| compound | symmetry | system | functional | remark | result |
|---|---|---|---|---|---|
| Sc$_6$PtCu$_5$ | Cmmm | (010)-oriented surface, 13.6 Å thick film | DFT (PBEsol) | - | E$_{vac}$ − E$_F$ 3.53 eV |
| Zr$_6$Zn$_5$In | Immm | (001)-oriented surface, 19.6 Å thick film | HSEsol | - | E$_{vac}$ − E$_F$ 4.05 eV |
| YSc$_3$In$_2$N$_6$ | P3m1 | - | DFT (r2SCAN) | - | unit-cell parameter a 3.276 angstrom; unit-cell edge length c 15.92 angstrom |
| VPt$_{12}$Au$_3$ | P4/mmm | - | DFT (r2SCAN) | - | density of states within about 0.4 eV of the Fermi energy 1.025 states/eV per atom |
| SrMgInAl$_2$ | Imm2 | substitutional barium on the strontium site (BaSr), substitution level 1/9 | PET-OMAD-S (machine-learned potential) | - | substitution energy E$_{sub}$ -0.03 eV |
| Ta$_2$MoCo | P4/mmm | (110)-oriented surface, 8.9 Å thick film | MACE-MPA-0 (machine-learned potential) | - | γ$_{surf}$ 2.37 J/m^2 |
| tetragonal YSi$_2$ | - | - | DFT (PBEsol) | - | density of states within about 0.4 eV of the Fermi energy 0.424 states/eV per atom |
| Ta4Se3S5 | Cm | - | r²SCAN+D3(BJ) | - | mean interatomic distance between selenium and its 3 nearest neighbouring atoms 2.590 angstrom; mean interatomic distance between sulfur and its 3 nearest neighbouring atoms 2.464 angstrom |
| As2S5 | C2/c | I substituting for S (site 2 of 3), 1 in 20 | HSE06+D3(BJ) | doubtful: it includes the strain energy of another functional's geometry | substitution energy E$_{sub}$ 0.32 eV |
| Ru$_2$Co$_3$ | Immm | (110)-oriented surface, 8.4 Å thick film | DFT (r2SCAN) | - | ⟨d$_{NN}$⟩ 2.451 angstrom; geometric slab thickness excluding atomic radii 6.326 angstrom; shortest interatomic distance d$_{min}$ 2.384 angstrom |
| Sc2FeAg | P4/mmm | (110) surface, 8.8 Å film | WC | doubtful: it includes the strain energy of another functional's geometry | γ$_{surf}$ 1.61 J/m^2 |
| IrNiCu$_5$ | Cm | - | hybrid DFT (HSE06) | - | density of states within about 0.4 eV of the Fermi energy 0.375 states/eV per atom |
| In | P6$_3$/m | lead at a substitutional site (PbIn) (8-fold site), substitution level 1/24 | DFT (r2SCAN) | doubtful: the cells may differ in a second way, such as a distortion that only some of them made, so their differences needn't come from the stated change | substitution energy E$_{sub}$ -0.12 eV |
| antifluorite Mg$_2$C | - | - | hybrid DFT (HSE06) | - | unit-cell parameter a 5.414 angstrom |
| Zr$_2$CrN$_3$ | Immm | (010)-oriented surface, 4.5 Å thick film | DFT (r2SCAN) | - | magnetization M 0.58 μB/atom |
| NaAg$_3$ZrSeS$_3$ | R3m | - | MACE-MPA-0 (machine-learned potential) | - | mean atomic volume 26.7 A^3/atom |
| HfRe3S4Te4 | R3m | neutral Hf interstitial, 24-atom cell, from the pure elements | MACE-MPA-0 (machine-learned potential) | - | energy of formation 0.32 eV |
| In4GaN5 | Imm2 | - | PET-OMAD-S+D3(BJ) (machine-learned potential) | - | formation energy per atom -0.16 eV atom⁻¹ |
| Cd$_2$SnSe$_4$ | I-42m | substitutional gold on the cadmium site (AuCd), substitution level 1/10 | DFT (LDA) | - | calculated largest energy gap near the Fermi level 0.471 eV; calculated HOMO-LUMO gap 0.046 eV |
| MoMnAs | F-43m | (110)-oriented surface, 7.9 Å thick film | PET-OMat-S (machine-learned potential) | - | γ$_{surf}$ 1.82 J/m^2 |
| hexagonal BaTiO3 | P63/mmc | Zr substituting for Ti (site 1 of 2), 1 in 6 | hybrid DFT (HSE06) | doubtful: it includes the strain energy of another functional's geometry | substitution energy E$_{sub}$ -0.94 eV |
| RbIO$_2$F$_2$ | Pca2$_1$ | (100)-oriented surface, 4.2 Å thick film | hybrid DFT (HSE06) | - | calculated bandgap energy 5.86 eV |
| UPAs | P4/nmm | - | DFT (PBEsol) | - | mean atomic volume 18.9 A^3/atom |
| cinnabar-phase CdTe | - | substitutional bismuth on the cadmium site (BiCd), substitution level 1/12 | DFT (r2SCAN) | doubtful: the cell's symmetry or starting geometry may have kept it from a lower structure | lattice volume change on a per-atom basis -8.840 % |
| CdSn$_2$As$_2$ | R-3m | (11-20)-oriented surface, 6.1 Å thick film | DFT (r2SCAN) | - | electron affinity (EA) 4.09 eV |
| Ba$_2$SiS$_4$ | P2$_1$/m | neutral silicon-site vacancy (VSi), supercell of 28 atoms | PBE0 | - | calculated largest energy gap near the Fermi level 3.448 eV; calculated HOMO-LUMO gap 3.448 eV |
| Ba5Au2O8 | I4/mmm | Zn substituting for Au, 1 in 4 | hybrid DFT (HSE06) | - | calculated largest energy gap near the Fermi level 1.452 eV; calculated HOMO-LUMO gap 1.433 eV; net μ$_{spin}$ per cell 1 μB; maximum local spin moment 0.200 μB |
| NdP | Fm-3m | (001) surface, 5.8 Å film | LDA+U+SOC | doubtful: it includes the strain energy of another functional's geometry | γ$_{surf}$ 0.85 J/m^2 |
| La2FeGaC | P4/mmm | - | DFT (PBEsol) | - | magnetization M 0.06 μB/atom |
| HfCoNiIn | F-43m | (110) surface, 4.4 Å film | DFT (PBEsol) | - | γ$_{surf}$ 1.71 J/m^2 |
| Sn$_2$PtS$_6$ | C2/m | - | rev-vdW-DF2 | - | mean atomic volume 21.6 A^3/atom |
| AgCuIn$_2$TeS$_3$ | Cm | - | N12 | - | formation energy per atom -0.33 eV atom⁻¹ |